DFT results

Calculations on a top Ga atom (originally bonded to 3 F and 2 O) carrying 1 NH3 on fluorinated β-Ga2O3(010), with 11.6 F per nm² (1.37 nm² cell) with r2SCAN+rVV10 (remark: the surface is metastable, as it has a lower form) yield a Bader atomic charge of Ga of 2.03 e, a summed ligand Bader charge of 0.23 e, a distance the Ga atom is displaced outwards of 0.13 Å, a bond length from the Ga atom to its nearest bonded surface atom of 1.85 Å and a number of surface bonds retained by the Ga atom of 4. Calculations on a top Ga atom (originally bonded to 3 N and 3 F) on GaN(0001), with three F for every four top Ga atoms (1.40 nm² supercell) with r2SCAN+rVV10 (remark: the polar slab has an unscreened field) yield a Bader atomic charge of Ga of 1.90 e and a bond length from the Ga atom to its nearest bonded surface atom of 1.98 Å. Calculations on the added Ga atom (originally bonded to 6 F) carrying 1 acac (the surface has 1 F fewer) on GaF3(01-12) with one added GaF3 unit (2.01 nm² cell) with r2SCAN+rVV10 yield a Bader atomic charge of Ga of 2.16 e, a summed ligand Bader charge of -0.52 e, a distance the Ga atom is displaced outwards of -0.09 Å, a bond length from the Ga atom to its nearest bonded surface atom of 1.90 Å and a number of surface bonds retained by the Ga atom of 4.